Q: What does DFT (r2SCAN) give for ThAsSe in P4/nmm, No. 129?
A: The total magnetic moment per atom is 0.0 μB per atom.

Q: What does DFT (r2SCAN) give for Pd2LaSb2 in P4/nmm, No. 129?
A: The total magnetic moment per atom is 0.0 μB per atom.

Task: estimate the r²SCAN+rVV10 result for CrSbTe in Pca21.
Answer: total magnetic moment per atom 1.0 μB per atom

Task: estimate the DFT (r2SCAN) result for ReMnSr2O6 in I4/mmm, No. 139.
Answer: total magnetic moment per atom 0.2 μB per atom
In experiments on ReMnSr2O6 (double perovskite, P21/c), the saturation moment per atom is 0.28 μB (4.2 K, at 5 T).

Task: estimate the rev-vdW-DF2 result for lithium cyanide in P4/nmm, No. 129.
Answer: total magnetic moment per atom 0.0 μB per atom

Task: estimate the DFT (r2SCAN) result for Fe2NiP in I-4.
Answer: total magnetic moment per atom 1.2 μB per atom

Task: estimate the DFT (r2SCAN) result for In9Co2Rb in P6/mmm, No. 191.
Answer: total magnetic moment per atom 0.0 μB per atom

Q: What does r²SCAN+rVV10 give for Fe2OF3 in C2/m, No. 12?
A: The total magnetic moment per atom is 0.0 μB per atom.